DFT results

## interstitial oxygen in an m-HfO2(001) stack contacted on both sides by TiN(111) electrodes, 1.3 Å from the electrode's outer plane at interface 2, 6.3×10¹³ per cm²
PBEsol results
remark: one site in one model
change in the electrode's Bader electron count caused by the defect: -0.70
Bader charge of the O atom: -1.37 e

## F on O's site in a stack of amorphous Al2O3 between Ru(0001) electrodes, 2.4 Å from the electrode's outer plane at interface 1, at a site bonded to 2 Al + 1 Ru, 10.5×10¹³ per cm²
r2SCAN results
remark: one site in one model
change in the electrode's Bader electron count caused by the defect: 0.52
closest-neighbor bond length of the F atom, to Al: 1.8 angstrom
Bader charge of the F atom: -0.94 e

## O vacancy in an W(110)-electrode stack of amorphous HfO2 holding 6.2 more O per nm², 3.6 Å from the electrode's outer plane at interface 2, in the amorphous HfO2, at a site bonded to 4 Hf, 8.8×10¹³ per cm²
HSE06 results
remark: one site in one model
change in the electrode's Bader electron count caused by the defect: -0.03
shortest Hf-Hf distance across the vacancy: 3.27 angstrom

## V_O in a Ti3AlC(001)/m-HfO2(001)/Ti3AlC(001) stack, 4.9 Å from the electrode's outer plane at interface 2, in the monoclinic HfO2, at a site bonded to 3 Hf, 7.5×10¹³ per cm²
LAK results
remark: one site in one model
change in the electrode's Bader electron count caused by the defect: 0.02

## Al substituting for Hf in a stack of orthorhombic Hf0.5Zr0.5O2 sandwiched between TiN(111) electrodes, 7.7 Å from the electrode's outer plane at interface 2, in the orthorhombic Hf0.5Zr0.5O2, at a site bonded to 7 O, 6.3×10¹³ per cm²
HSE06 results
remark: one site in one model; run without spin
change in the electrode's Bader electron count caused by the defect: -0.11
closest-neighbor bond length of the Al atom, to O: 1.86 angstrom
Bader charge of the Al atom: 2.58 e

## interstitial oxygen in an m-ZrO2(010) stack contacted on both sides by TiN(001) electrodes, 2.1 Å from the electrode's outer plane at interface 2, 9.2×10¹³ per cm²
HSE06 results
remark: one site in one model; the defect moves or rebonds away from this site
change in the electrode's Bader electron count caused by the defect: -0.63
Bader charge of the O atom: -1.40 e

## an O vacancy in a stack of amorphous Al2O3 between Mo(110) electrodes with 6.2 more O per nm², 3.7 Å from the electrode's outer plane at interface 1, in the amorphous Al2O3, at a site bonded to 3 Al, 8.9×10¹³ per cm²
LAK results
remark: one site in one model; unstable Bader basins
change in the electrode's Bader electron count caused by the defect: 0.00

## interstitial N in a stack with an a-HfO2 dielectric and Pt(111) top and bottom electrodes, 0.9 Å from the electrode's outer plane at interface 1, 9.9×10¹³ per cm²
LAK results
remark: one site in one model; run without spin
change in the electrode's Bader electron count caused by the defect: -0.96
Bader charge of the N atom: -0.98 e

## O vacancy in a stack of orthorhombic Hf0.5Zr0.5O2 between W(001) electrodes with 6.0 more O per nm², 1.4 Å from the electrode's outer plane at interface 2, at a site bonded to 1 Hf + 2 W, 7.5×10¹³ per cm²
LAK results
remark: one site in one model; the defect moves or rebonds away from this site; includes another atom's leaving its site
change in the electrode's Bader electron count caused by the defect: 0.88

## interstitial N in a TaN(001)/a-HfO2/TaN(001) stack with an excess of 4.8 O per nm², 1.6 Å from the electrode's outer plane at interface 1, 8.0×10¹³ per cm²
LAK results
remark: one site in one model
change in the electrode's Bader electron count caused by the defect: -1.45
Bader charge of the N atom: -1.52 e